Simulation summary

| Formula | Symmetry | System | Theory | Remark | Result |
|---|---|---|---|---|---|
| Al₃Rh₃NiPd₂Zn₃ | Imm2 | - | MACE-MPA-0 (machine-learned potential) | - | mean atomic volume 14 Å³/atom |
| Zn₃Pt₆CoNi₂ | C2/m | - | GAM | doubtful | magnetic moment 0.4 Bohr magnetons per atom |
| LaAu₂Si₂ | I4/mmm | - | vdW-DF2 | - | enthalpy of formation -0.4 eV atom⁻¹ |
| CaAg₂SnSe₄ | I4̄ | - | HSE06 hybrid DFT | - | average electron effective mass 0.18 m_e |
| Ti₅MoN₆ | P3̄m1 | - | HISS | - | mean atomic volume 9 Å³/atom |
| MgAs2 | I4122 | at 1 GPa | HSE06 hybrid DFT | - | theoretical minimum direct band gap 1.528 eV |
| BeSiSb₂ | I4̄2d | - | r²SCAN50 | - | theoretical band gap Eg 2.7 eV |
| Ba₂OsBiO₆ | R3̄ | -0.75% uniaxial strain parallel to [11̄00] | HSE06 hybrid DFT | not the ground state; doubtful: the cells may differ in a second way, such as a distortion that only some of them made, so their differences needn't come from the stated change; without LO-TO splitting | top zone-centre optical mode 756 cm⁻¹ |
| La3SbBiAs | C2/c | at 0.5 GPa | PET-MAD-S 1.6 (machine-learned potential) | without LO-TO splitting | top zone-centre optical mode 140 cm⁻¹ |
| ordered GaP₀.₈As₀.₂ | R3m | - | SevenNet-0 (machine-learned potential) | without LO-TO splitting | top zone-centre optical mode 336 cm⁻¹ |
| BaCaNi | P2₁/m | - | r2SCAN meta-GGA | - | lattice parameter a 6.127 angstrom; lattice parameter b 4.193 angstrom; lattice parameter c 8.385 angstrom; mass per unit volume 3.700 g/cm^3; avg. NN distance rNN 2.814 angstrom; interaxial angle β in the conventional cell 100.3 degrees |
| Sn₂CGe | R3m | - | PET-OMAD-S (machine-learned potential) | - | mean atomic volume 22 Å³/atom |
| NiCu2 | Cmcm | - | r2SCAN meta-GGA | doubtful: the average over energy may be far from the value at the Fermi level itself, and can even change the other way | DOS within ~0.4 eV of EF 0.729 states/eV per atom |
| HgMn₃STe₃ | C2 | - | MACE-MPA-0 (machine-learned potential) | - | shear modulus (VRH average) 11.44 GPa; E_Hill 31.20 GPa; Poisson's ratio (Voigt–Reuss–Hill average) 0.364; longitudinal sound velocity vl (polycrystalline) 3.216 km/s; aggregate shear-wave velocity VS 1.487 km/s; Debye characteristic temperature from elastic data 158.2 K |
| Na₂Li₂CaP₂ | R3̄m | - | DFT (PBEsol) | - | c33 50.83 GPa; c44 28.79 GPa; Poisson's ratio (Voigt–Reuss–Hill average) 0.196; longitudinal sound velocity vl (polycrystalline) 6.190 km/s; aggregate shear-wave velocity VS 3.805 km/s; Debye characteristic temperature from elastic data 467.3 K |
| ScSbSe | I4/mmm | - | SOGGA11 | without LO-TO splitting | top zone-centre optical mode 225 cm⁻¹ |
| Y₂NS | P6₃/mmc | - | r2SCAN meta-GGA | - | room-temperature resistivity 40 μΩ·cm |
| RuSn₂ | I4/mcm | - | r2SCAN meta-GGA | - | ρλ product along [001] 13.59 10⁻¹⁶ Ω m² |
| TaTi₃ | I4/mmm | same cell size and shape as TaAl₃ | DFT-LDA | - | DOS within ~0.2 eV of EF 1.456 states/eV per atom; average Fermi velocity 2.879 10⁵ m/s |
| RhPd | P3̄m1 | - | vdW-DF3-opt1 | - | DOS within ~0.2 eV of EF 1.926 states/eV per atom; average Fermi velocity 2.640 10⁵ m/s |
| InSnSb | P6₃mc | -1.2% uniaxial strain parallel to [0001] | DFT-LDA | - | mean atomic volume 28 Å³/atom |
| 1T-VTe₂ | P3̄m1 | -1.5% biaxial strain parallel to (0001) | rVV10 | - | DOS within ~0.2 eV of EF 0.877 states/eV per atom; average Fermi velocity 1.910 10⁵ m/s; spin polarization near EF 59.92 %; maximum local spin moment 1.256 μB; elastic strain energy 2.341 meV atom⁻¹; half-trace of the in-plane stress tensor (compression negative) -0.937 GPa |
| K6Au2Se3S | R3 | - | DFT (PBEsol) | - | mean atomic volume 33 Å³/atom |
| CrZnSn₂O₆ | R3 | - | HSE06 hybrid DFT | - | DOS within ~0.2 eV of EF 0.114 states/eV per atom; spin polarization near EF 58.81 %; maximum local spin moment 2.991 μB |
| Pb2CdSn2S5 | R-3m | -0.75% biaxial strain in the (0001) plane | r²SCANh | - | theoretical band gap Eg 0.6 eV |
| Ti₂Zr₂N₃ | C2/m | - | r2SCAN meta-GGA | - | room-temperature resistivity 26 μΩ·cm |
| YNi3Cu2 | P6/mmm | +1.5% biaxial strain in the (0001) plane, other dimensions held | DFT-LDA | - | theoretical band gap Eg 0.0 eV |
| ordered In₀.₂₅Ga₀.₂₅Al₀.₅Sb₀.₅As₀.₅ | Cm | - | DFT (PBEsol) | - | mean atomic volume 27 Å³/atom |
| CoPt2NiSi2 | R3m | +1.5% biaxial strain in the (0001) plane | optB88-vdW | - | mean atomic volume 14 Å³/atom |
| SAt | P1̄ | same cell size and shape as SeAt | HISS+SOC | - | theoretical band gap Eg 1.7 eV |
| rock-salt ScS | Fm-3m | -0.75% uniaxial strain along [001] | r2SCAN meta-GGA | - | DOS within ~0.2 eV of EF 0.511 states/eV per atom; average Fermi velocity 7.535 10⁵ m/s; elastic strain energy 0.831 meV atom⁻¹; tension-positive uniaxial stress -2.027 GPa |
| ZrWO₄ | Pc | - | r2SCAN meta-GGA | - | mean atomic volume 11 Å³/atom |